First-principles data

amorphous InGaZnO4 (a-InGaZnO4), Zn atom (bonded to 4 O; to 5 O without the defect; 1.91 Å from the defect) at an O vacancy (charge +2; the missing O was bonded to 1 In, 1 Ga and 2 Zn; nearest metals Zn at 1.9 Å, Ga at 2.1 Å, Zn at 2.5 Å, In at 3.0 Å and Ga at 3.1 Å) by DFT-r2SCAN (remark: such values missed their lab check; a learned potential made the glass) → ⁶⁷Zn NMR quadrupolar coupling parameter C_Q 30.6 MHz, η_Q 0.16